| compound | case | theory | remark | result |
|---|---|---|---|---|
| Ga₂O₃ (amorphous) | Ga atom (bonded to 4 O at 1.87 to 1.93 Å), melt-quench model no. 6, without defects | HSE06 on r²SCAN geometries | such values missed their lab check; a learned potential made the glass | quadrupole coupling C_Q of ⁷¹Ga -22.6 MHz |
| amorphous gallium-zinc oxide (1:1 Ga:Zn) | Ga atom (bonded to 4 O; 3.69 Å from the defect) at an O vacancy holding one H (charge +1; as H on metal; the missing O was bonded to 2 Ga and 1 Zn; nearest metals Ga at 1.8 Å, Zn at 2.0 Å, Ga at 2.8 Å, Ga at 3.5 Å and Ga at 3.6 Å) | LAK on r²SCAN geometries | such values missed their lab check; a learned potential made the glass; the sign means little, as η is near 1 | quadrupole coupling C_Q of ⁷¹Ga -9.9 MHz |
| amorphous oxide with a metal composition of In:Ga:Zn = 3:2:1 | Ga atom (bonded to 4 O; 3.46 Å from the defect) at interstitial H (charge -1; as H on metal; nearest metals In at 1.8 Å, Zn at 2.1 Å, Ga at 2.7 Å, Zn at 3.1 Å and Ga at 3.5 Å) | LAK on r²SCAN geometries | such values missed their lab check; a learned potential made the glass; usually not the lowest form at this charge | quadrupole coupling C_Q of ⁷¹Ga 11.1 MHz |
| amorphous In-Ga-Zn oxide (In:Ga:Zn = 1:4:1) | Ga atom (bonded to 4 O; 3.33 Å from the defect) at an O vacancy holding one H (charge +1; as H on metal; the missing O was bonded to 1 In, 2 Ga and 1 Zn; nearest metals Ga at 1.8 Å, Zn at 2.1 Å, Ga at 2.3 Å, In at 2.4 Å and Ga at 3.5 Å) | LAK on r²SCAN geometries | such values missed their lab check; a learned potential made the glass | quadrupole coupling C_Q of ⁷¹Ga 14.3 MHz |
| amorphous oxide with a metal composition of In:Ga:Zn = 1:3:2 | Ga atom (bonded to 4 O; 2.81 Å from the defect) at an O vacancy holding one H (charge +1; as H on metal; the missing O was bonded to 2 In and 1 Ga; nearest metals In at 1.9 Å, In at 2.1 Å, Ga at 2.8 Å, Zn at 3.3 Å and Ga at 3.4 Å) | HSE06 on r²SCAN geometries | such values missed their lab check; a learned potential made the glass | quadrupole coupling C_Q of ⁷¹Ga 28.7 MHz |
| amorphous gallium-zinc oxide (5:1 Ga:Zn) | Ga atom (bonded to 4 O; 3.97 Å from the defect) at interstitial H (charge -1; as a hydroxyl; nearest metals Ga at 2.5 Å, Zn at 2.6 Å, Ga at 2.7 Å, Zn at 2.8 Å and Ga at 3.0 Å) | r²SCAN | such values missed their lab check; a learned potential made the glass; metals trap two of the electrons | quadrupole coupling C_Q of ⁷¹Ga 28.8 MHz; field-gradient asymmetry η 0.47 |
| amorphous gallium-zinc oxide (2:1 Ga:Zn) | Ga atom (bonded to 4 O; 3.59 Å from the defect) at an O vacancy (charge +2; the missing O was bonded to 2 Ga and 1 Zn; nearest metals Zn at 1.8 Å, Ga at 2.1 Å, Ga at 2.6 Å, Zn at 3.0 Å and Ga at 3.3 Å) | HSE06 on r²SCAN geometries | such values missed their lab check; a learned potential made the glass | quadrupole coupling C_Q of ⁷¹Ga -20.8 MHz |
| amorphous indium-gallium oxide (1:5 In:Ga) | Ga atom (bonded to 4 O; 3.52 Å from the defect) at an O vacancy holding one H (charge -1; as H on metal; the missing O was bonded to 3 Ga; nearest metals Ga at 1.8 Å, Ga at 1.8 Å, Ga at 2.0 Å, Ga at 3.3 Å and Ga at 3.6 Å) | HSE06 on r²SCAN geometries | such values missed their lab check; a learned potential made the glass; metals trap two of the electrons, and in HSE06 such forms are almost never as stable as charge +1 | quadrupole coupling C_Q of ⁷¹Ga -15.2 MHz |
| amorphous In-Ga oxide (In:Ga = 3:1) | Ga atom (bonded to 4 O; to 5 O without the defect; 2.38 Å from the defect) at an O vacancy holding one H (charge +1; as H on metal; the missing O was bonded to 2 In and 2 Ga; nearest metals Ga at 1.9 Å, In at 2.3 Å, Ga at 2.4 Å, In at 2.5 Å and Ga at 3.4 Å) | HSE06 on r²SCAN geometries | such values missed their lab check; a learned potential made the glass; the structure isn't a minimum in HSE06; includes a lasting rearrangement of the glass | quadrupole coupling C_Q of ⁷¹Ga 17.3 MHz |
| amorphous indium-gallium oxide (1:1 In:Ga) | Ga atom (bonded to 4 O at 1.80 to 1.87 Å), melt-quench model no. 7, without defects | HSE06 on r²SCAN geometries | such values missed their lab check; a learned potential made the glass | quadrupole coupling C_Q of ⁷¹Ga -20.0 MHz |
| InGaZnO₄ (amorphous) | Ga atom (bonded to 4 O; 2.71 Å from the defect) at an O vacancy (charge +2; the missing O was bonded to 1 In and 2 Zn; nearest metals Zn at 2.0 Å, In at 2.2 Å, Zn at 2.4 Å, Ga at 2.7 Å and Ga at 2.7 Å) | LAK on r²SCAN geometries | such values missed their lab check; a learned potential made the glass | quadrupole coupling C_Q of ⁷¹Ga 25.8 MHz |
| amorphous In-Ga-Zn oxide (In:Ga:Zn = 1:2:1) | Ga atom (bonded to 4 O; to 5 O without the defect; 3.52 Å from the defect) at interstitial H (charge -1; as a hydroxyl; nearest metals In at 2.7 Å, In at 2.9 Å, Ga at 3.1 Å, Ga at 3.2 Å and In at 3.2 Å) | r²SCAN | such values missed their lab check; a learned potential made the glass; metals trap two of the electrons, and in HSE06 such forms are almost never as stable as charge +1; includes a lasting rearrangement of the glass | quadrupole coupling C_Q of ⁷¹Ga 10.8 MHz; field-gradient asymmetry η 0.87 |
| amorphous oxide with a metal composition of In:Ga:Zn = 4:1:1 | Ga atom (bonded to 4 O at 1.83 to 1.89 Å), melt-quench model no. 5, without defects | r²SCAN | such values missed their lab check; a learned potential made the glass; the sign means little, as η is near 1 | quadrupole coupling C_Q of ⁷¹Ga 7.5 MHz; field-gradient asymmetry η 0.93 |
| amorphous In-Ga oxide (In:Ga = 1:2) | Ga atom (bonded to 5 O; 3.36 Å from the defect) at an O vacancy holding one H (charge +1; as H on metal; the missing O was bonded to 1 In and 3 Ga; nearest metals Ga at 1.9 Å, Ga at 1.9 Å, Ga at 2.2 Å, In at 2.3 Å and Ga at 3.4 Å) | r²SCAN | such values missed their lab check; a learned potential made the glass | quadrupole coupling C_Q of ⁷¹Ga 14.6 MHz; field-gradient asymmetry η 0.68 |
| amorphous oxide with a metal composition of In:Ga:Zn = 2:1:2 | Ga atom (bonded to 5 O at 1.82 to 2.22 Å), melt-quench model no. 6, without defects | r²SCAN | such values missed their lab check; a learned potential made the glass | quadrupole coupling C_Q of ⁷¹Ga 34.9 MHz; field-gradient asymmetry η 0.38 |
| amorphous oxide with a metal composition of In:Ga:Zn = 1:1:2 | Ga atom (bonded to 4 O; 3.81 Å from the defect) at an O vacancy holding one H (charge +1; as H on metal; the missing O was bonded to 1 Ga and 3 Zn; nearest metals Zn at 1.8 Å, Zn at 1.8 Å, Zn at 2.2 Å, Ga at 2.7 Å and Zn at 3.3 Å) | r²SCAN | such values missed their lab check; a learned potential made the glass; the sign means little, as η is near 1 | quadrupole coupling C_Q of ⁷¹Ga -18.7 MHz; field-gradient asymmetry η 0.90 |